DFT results

| crystal | space group | system | theory | remark | result |
|---|---|---|---|---|---|
| TaPd | P4/nmm, no. 129 | Ga-on-Pd substitution, 1-in-16 replacement | r2SCAN meta-GGA | - | D(E) averaged from about 0.4 eV below to about 0.4 eV above E_F 0.631 states/eV per atom |
| Hf4Pt3Au | Pm | - | HSE06 hybrid DFT | - | D(E) averaged from about 0.4 eV below to about 0.4 eV above E_F 0.470 states/eV per atom |
| CrRu₃ | Imm2, no. 44 | neutral vacant Cr site, 36-atom simulation cell | r2SCAN meta-GGA | - | D(E) averaged from about 0.4 eV below to about 0.4 eV above E_F 0.939 states/eV per atom |
| Mn₂IrCo₂NiGa₂ | P-4m2, no. 115 | Fe-on-Co substitution (site 1 of 2), 1-in-8 replacement | r²SCAN+rVV10 | - | D(E) averaged from about 0.4 eV below to about 0.4 eV above E_F 0.413 states/eV per atom; spin polarization near the Fermi level 23.45 %; total spin magnetic moment of the cell 39.65 Bohr magnetons; largest atomic spin magnetic moment 3.440 Bohr magnetons |
| Mg₂Y₃Au₃In | Cm, no. 8 | - | r2SCAN meta-GGA | - | D(E) averaged from about 0.4 eV below to about 0.4 eV above E_F 0.621 states/eV per atom |
| ZrV₂SnSe₈ | C2, no. 5 | - | r2SCAN meta-GGA | - | D(E) averaged from about 0.4 eV below to about 0.4 eV above E_F 0.423 states/eV per atom; spin polarization near the Fermi level 64.13 %; largest atomic spin magnetic moment 1.456 Bohr magnetons |
| CaTi2Ir3 | P4/mmm | neutral Ca interstitial, 54-atom cell | HISS | doubtful | D(E) averaged from about 0.4 eV below to about 0.4 eV above E_F 0.292 states/eV per atom |
| mitrofanovite Pt₃Te₄ | - | - | r²SCAN+D3(BJ)-ATM | - | D(E) averaged from about 0.4 eV below to about 0.4 eV above E_F 0.313 states/eV per atom |
| TiCr2 | Fd-3m | - | SCAN+rVV10 | - | D(E) averaged from about 0.4 eV below to about 0.4 eV above E_F 0.621 states/eV per atom |
| NbWSe₃Te | P3m1, no. 156 | neutral vacant Se site (site 2 of 6), 48-atom simulation cell | mTASK | doubtful: the cells may differ in a second way, such as a distortion that only some of them made, so their differences needn't come from the stated change | D(E) averaged from about 0.4 eV below to about 0.4 eV above E_F 0.433 states/eV per atom |
| TiCoIr | Imma, no. 74 | - | r2SCAN meta-GGA | - | D(E) averaged from about 0.4 eV below to about 0.4 eV above E_F 1.304 states/eV per atom |
| Mg₅In₂Ga | C2/m, no. 12 | neutral vacant Mg site (next to 4 Ga and 8 Mg), 32-atom simulation cell | r2SCAN meta-GGA | - | D(E) averaged from about 0.4 eV below to about 0.4 eV above E_F 0.353 states/eV per atom |
| PdNi4In | F-43m | - | r²SCAN+rVV10 | - | D(E) averaged from about 0.4 eV below to about 0.4 eV above E_F 1.033 states/eV per atom |
| ZrTiCSe | P-6m2, no. 187 | - | OFR2 | - | D(E) averaged from about 0.4 eV below to about 0.4 eV above E_F 0.297 states/eV per atom |
| Ir2Cu3Al5 | C2/m | - | DFT (PBEsol) | - | D(E) averaged from about 0.4 eV below to about 0.4 eV above E_F 0.302 states/eV per atom |
| Zr2Si | I4/mcm | Rh substituting for Zr, 1 in 16 | r²SCAN+SOC | - | D(E) averaged from about 0.4 eV below to about 0.4 eV above E_F 0.575 states/eV per atom |
| RhPt2 | I4/mmm | neutral H interstitial, 27-atom cell | r2SCAN meta-GGA | - | D(E) averaged from about 0.4 eV below to about 0.4 eV above E_F 1.490 states/eV per atom |
| A15 Mo₃Pt | - | - | GAM | - | D(E) averaged from about 0.4 eV below to about 0.4 eV above E_F 1.010 states/eV per atom |
| NbMoAlC | P6₃mc, no. 186 | - | DFT (PBEsol) | - | D(E) averaged from about 0.4 eV below to about 0.4 eV above E_F 0.453 states/eV per atom |
| EuZn2Sb2 | P-3m1 | Ga substituting for Zn, under -2% of biaxial strain in the (0001) plane (on the ordered crystal's own axes), 1 in 12 | HISS | - | D(E) averaged from about 0.4 eV below to about 0.4 eV above E_F 0.124 states/eV per atom; spin polarization near the Fermi level 23.73 %; total spin magnetic moment of the cell 42.35 Bohr magnetons; largest atomic spin magnetic moment 6.944 Bohr magnetons |
| MnCoSi₂ | C2/m, no. 12 | - | DFT-LDA | - | D(E) averaged from about 0.4 eV below to about 0.4 eV above E_F 0.387 states/eV per atom |
| 2H-NbS₂ | - | - | vdW-DF-cx | - | D(E) averaged from about 0.4 eV below to about 0.4 eV above E_F 0.710 states/eV per atom |
| Cu2Al3 | P-3m1 | Li substituting for Cu, 1 in 12 | DFT (PBEsol) | - | D(E) averaged from about 0.4 eV below to about 0.4 eV above E_F 0.286 states/eV per atom |
| YRh₂Ga₂ | Cmme, no. 67 | Al-on-Ga substitution (4-fold site), 1-in-12 replacement | DFT (PBEsol) | - | D(E) averaged from about 0.4 eV below to about 0.4 eV above E_F 0.508 states/eV per atom |
| VWIr₂ | P4/mmm, no. 123 | neutral vacant Ir site, 32-atom simulation cell | optB88-vdW | - | D(E) averaged from about 0.4 eV below to about 0.4 eV above E_F 0.815 states/eV per atom |
| Sn₅Ge₇ | P2, no. 3 | neutral vacant Sn site (site 4 of 4), 24-atom simulation cell | vdW-DF3-opt2 | - | D(E) averaged from about 0.4 eV below to about 0.4 eV above E_F 0.283 states/eV per atom |
| HfTi₂Al₄ | I4/mmm, no. 139 | - | r2SCAN meta-GGA | - | D(E) averaged from about 0.4 eV below to about 0.4 eV above E_F 0.666 states/eV per atom |
| BaTiH₄ | R-3m, no. 166 | neutral vacant Ba site, 42-atom simulation cell | HSE06 hybrid DFT | doubtful: the cells may differ in a second way, such as a distortion that only some of them made, so their differences needn't come from the stated change | D(E) averaged from about 0.4 eV below to about 0.4 eV above E_F 0.010 states/eV per atom |
| ZrTi₅C₆ | C2/m, no. 12 | neutral vacant C site (site 1 of 2), 36-atom simulation cell | r2SCAN meta-GGA | - | D(E) averaged from about 0.4 eV below to about 0.4 eV above E_F 0.191 states/eV per atom |
| CoAgCu₅ | P1, no. 1 | - | WC | - | D(E) averaged from about 0.4 eV below to about 0.4 eV above E_F 0.665 states/eV per atom; largest atomic spin magnetic moment 1.573 Bohr magnetons |
| MnIrPt₂ | P4/mmm, no. 123 | Ni-on-Ir substitution, 1-in-8 replacement | HSE06 hybrid DFT | - | D(E) averaged from about 0.4 eV below to about 0.4 eV above E_F 0.540 states/eV per atom; spin polarization near the Fermi level -1.45 %; total spin magnetic moment of the cell 1.802 Bohr magnetons; largest atomic spin magnetic moment 4.309 Bohr magnetons |
| Ni₂GaO₄ | I4₁/amd, no. 141 | Cu-on-Ni substitution, 1-in-8 replacement | r2SCAN meta-GGA | doubtful | D(E) averaged from about 0.4 eV below to about 0.4 eV above E_F 0.372 states/eV per atom; spin polarization near the Fermi level 93.26 %; total spin magnetic moment of the cell 9 Bohr magnetons; largest atomic spin magnetic moment 1.421 Bohr magnetons |